Task: estimate the HSE06 result for the Ti(Cu)⁰ defect in TiPdCuIn (F4̄3m) (32 atoms/cell).
Answer: D(E) averaged from about 0.4 eV below to about 0.4 eV above EF 0.399 states/eV per atom